First-principles data

When MoSn<sub>2</sub>S<sub>4</sub>Se<sub>2</sub> (P-3m1, trigonal) is calculated with MS1, the DOS near E<sub>F</sub> (about ±0.2 eV) is 0.254 states/eV per atom. We ran r2SCAN on Cd<sub>2</sub>Hg<sub>2</sub>SSe<sub>3</sub> (R3m, rhombohedral) and found that its formation energy is -0.50 eV/atom. We ran r2SCAN on Pb<sub>2</sub>MgMoO<sub>6</sub> (C2/m, monoclinic) and found that its calculated min. direct gap is 2.234 eV. We ran MS1 on TiTe3 (P21/m) and found that its DOS near E<sub>F</sub> (about ±0.2 eV) is 0.344 states/eV per atom. When Ti<sub>4</sub>PtGa (I422, tetragonal) (+2.4% (110) biaxial strain, out-of-plane dimension fixed) is calculated with r2SCAN, the mean NN distance is 2.691 angstrom, the minimum first-shell distance around Ti is 2.717 angstrom and the first-shell Ti bond distance (max.) is 2.778 angstrom. We ran HSE06 on SrCdCr2O8 (I-4m2) and found that its mean atomic volume is 14.3 Å³ per atom. When TaCo<sub>2</sub>B<sub>4</sub> (Immm, orthorhombic) is calculated with HSE12, the DOS near E<sub>F</sub> (about ±0.2 eV) is 0.179 states/eV per atom. When Sr<sub>2</sub>FeTaO<sub>6</sub> (P4/mmm, tetragonal) (+3% biaxial strain parallel to (001)) is calculated with rev-vdW-DF2+U, the highest spin moment of any atom is 4.292 Bohr magnetons.